Within optB88-vdW//r2SCAN+rVV10, the reaction MoCl5 → MoCl5* (between the inhibitors) at a full inhibitor layer of 1-hexene (bound by BuCHCH2 → C6H11* + ½ H2; 3.4 per nm²) on bare W(110) (1.48 nm² cell) (remark: not checked against measurements; the inhibitors move aside, over an unknown barrier) is found to have a reaction energy from the separated reactants to the adsorbed products of -3.35 eV.